Simulation summary

crystal & symmetry & system & theory & remark & result & experimental value \\
\hline
SnS & P4/nmm & - & HSEsol & - & calculated band gap E$_g$ 0.56 eV & SnS (Pnma): band gap 1.07 eV \\
GaAl$_3$SbAs$_3$ & P3m1 & - & DFT-HSE06 & - & calculated band gap E$_g$ 0.70 eV & - \\
HfZrTaNbSn$_2$ & Ama2 & - & PET-OMAD-S (machine-learned potential) & - & bulk modulus B$_0$ 128 GPa & - \\
Ti$_5$Au$_7$ & C2/m & - & DFT-r2SCAN & - & average of the 12 shortest interatomic distances from the Ti site 2.875 Å & - \\
Heusler MnCo$_2$Si & - & ε$_{biax}$ = -2% in the (111) plane & DFT-HSE06 & - & magnetization M 1.26 Bohr magnetons per atom & unstrained MnCo2Si (Fm-3m): saturation moment per atom 1.27 μB \\
Al$_3$B$_3$N$_4$As$_2$ & P3m1 & ε$_{biax}$ = -1.5% in the (0001) plane & rev-vdW-DF2 & - & V/N 11.0 Å3/atom & - \\
LuGeSi & Cmcm & - & WC & - & average DOS within approximately ±0.2 eV of the Fermi level 0.359 states/eV per atom & - \\
PtNi$_7$ & P$\bar{6}$m2 & - & BEEF-vdW & - & magnetization M 0.59 Bohr magnetons per atom & - \\
Sr$_2$Zn$_3$Cd$_5$ & P$\bar{4}$m2 & - & DFT-r2SCAN & - & E$_f$ -0.25 eV atom⁻¹ & - \\
Ti2CrPt & Ama2 & - & r2SCAN+rVV10 & not the ground state; doubtful & calculated band gap E$_g$ 0.00 eV & - \\
Sc6As4TeS & C2/m & +2% uniaxial strain along [001] & DFT-HSE06 & - & calculated band gap E$_g$ 0.00 eV & - \\
Sc4SeSTe4 & Pm, #6 & - & rev-vdW-DF2 & - & V/N 27.6 Å3/atom & - \\
Ge$_2$BiO$_3$ & C2/m & - & DFT-HSE06 & - & calculated band gap E$_g$ 0.00 eV & - \\
Cu$_2$AuIn & P4/mmm & - & DFT-r2SCAN & - & Debye temperature from elastic constants 238.3 K & - \\
Mg$_2$SnGe$_2$O$_8$ & C2/m & - & DFT-HSE06 & - & calculated band gap E$_g$ 4.69 eV & - \\
Sr2Ag2MnO2Se2 & I4/mmm & - & PBEsol+DMFT & - & largest paramagnetic-state d-shell local moment at long times 4.678 μB; instantaneous d-shell moment (maximum over sites) 4.710 μB & - \\
YbNi$_2$Ge$_2$ & I4/mmm & +3% uniaxial deformation along [001], cell otherwise fixed & DFT-PBEsol & - & average DOS within approximately ±0.2 eV of the Fermi level 0.642 states/eV per atom; ΔE vs. the undeformed cell 7.067 meV/atom; uniaxial tensile stress (negative in compression) 4.617 GPa & - \\
anti-CdI2-type Ta$_2$C & - & ε$_{biax}$ = +3% in the (11$\bar{2}$0) plane & DFT-r2SCAN & - & average DOS within approximately ±0.2 eV of the Fermi level 0.213 states/eV per atom; ΔE vs. the undeformed cell 40.19 meV/atom; average in-plane stress (tensile positive) 14.94 GPa & - \\
Au$_3$Pd$_7$ & C2/m & - & HISS & - & V/N 15.7 Å3/atom & - \\
Mo$_2$Ag$_2$CuAl$_3$ & P4mm & - & BEEF-vdW & - & average DOS within approximately ±0.2 eV of the Fermi level 0.570 states/eV per atom & - \\
CaTaNO2 & P4mm & - & HISS+SOC & - & minimum optical phonon frequency ω$_{min}$ at the Γ point (imaginary modes negative) 137.4 1/cm & - \\
TiGe$_2$ & I4/mmm & - & SCAN+rVV10 & - & E$_f$ -0.35 eV atom⁻¹ & - \\
Cs2TiI6 & Fm-3m & - & DFT-HSE06 & - & calculated minimum direct energy gap 1.881 eV & - \\
In3AlGa2As3Sb3 & P31m & - & DFT-PBEsol & - & second-order elastic constant C$_{44}$ 21.67 GPa; Voigt-Reuss-Hill Poisson ratio ν$_{VRH}$ 0.282; Vickers hardness (empirical model) 4.124 GPa; polycrystalline longitudinal sound velocity 4.105 km/s; speed of sound (shear waves, polycrystal) 2.260 km/s; Debye temperature from elastic constants 245.5 K & - \\